DFT results

r²SCAN+SOC predicts that holes in ordered Ba$_{0.75}$Sr$_{0.25}$S (Cmmm) has a thermopower at 300 K for a doping level of 1e+18 cm⁻³ of 600 μV K⁻¹, a thermopower at 300 K for a doping level of 1e+19 cm⁻³ of 404 μV K⁻¹, a thermopower at 300 K for a doping level of 1e+20 cm⁻³ of 226 μV K⁻¹ and a thermopower at 300 K for a doping level of 1e+21 cm⁻³ of 107 μV K⁻¹.
r²SCAN gives X2-scandium monosilicate a most intense Raman peak of 156 1/cm, an area percentage of the strongest Raman peak of 10, a Raman scattering efficiency of the most intense mode of 34 ×10⁻⁹ per cm per sr, a sum of the scattering efficiencies of all Raman lines of 350 ×10⁻⁹ per cm per sr and an average high-frequency dielectric constant ε$_{∞}$ of 3.62.